V2CO2 [I-4m2], sheet, 2 layers
functional: PBE+D3(BJ)
electronic density of states near the Fermi level (within about 0.2 eV): 0.765 states/eV per atom
spin polarization P close to the Fermi level: 47.14 %
maximum spin magnetic moment on a single atom: 0.429 Bohr magnetons

ZrTiSnSe6 [Cm]
functional: SevenNet-0 (machine-learned potential)
remark: doubtful: it includes the strain energy of another functional's geometry
formation enthalpy: -0.9 eV/atom

alpha-cristobalite SiO2 [P41212], (001) surface, 7.1 Å film
functional: TPSS
IP: 8.1 eV
observed: SiO2 (amorphous): ionisation energy = 9.4 eV

yttrium scandium tantalum oxide (YScTa<sub>2</sub>O<sub>8</sub>) [No. 3], W incorporated on the Ta sublattice (site 1 of 2), substituted fraction x = 1/4
functional: optB88-vdW
net spin magnetisation per cell: 1 Bohr magnetons
maximum spin magnetic moment on a single atom: 0.644 Bohr magnetons

Ge3H, sheet, with Cl for the outermost H
functional: DFT-r2SCAN
IP: 6.1 eV

Sc4FeCo3Rh4 [P2/m]
functional: DFT-PBE
density: 7.501 g/cm³
mean distance to the closest neighbouring atom: 2.589 Å
lattice parameter a: 4.811 Å
length of lattice vector b: 5.306 Å
unit-cell parameter c: 7.148 Å
conventional unit-cell parameter β: 91.23 °

ordered In<sub>0.5</sub>Al<sub>0.5</sub>N [No. 31]
functional: PBE+D3(BJ)
mean atomic volume: 13 Å3/atom

GaAlSbAs [Pm]
functional: DFT-PBE
mean atomic volume: 27 Å3/atom

BiSbTe<sub>3</sub> [No. 160]
functional: PBE+D3(BJ)
formation enthalpy: -0.2 eV/atom

rutile VO<sub>2</sub> (100) [No. 136], 11.3 Å thick layer
functional: DFT-PBEsol
magnetic moment per atom: 0.3 μ_B/atom

Ge<sub>5</sub>C<sub>3</sub> (010) [No. 8], 8.4 Å thick layer
functional: DFT-PBEsol
mean distance to the closest neighbouring atom: 1.872 Å
film thickness t from the outermost nuclear positions: 8.608 Å
minimum distance between any two atoms: 1.323 Å

ordered Mg<sub>0.25</sub>Zn<sub>0.75</sub>S<sub>0.5</sub>Se<sub>0.5</sub> [No. 156]
functional: DFT-PBEsol
mean atomic volume: 22 Å3/atom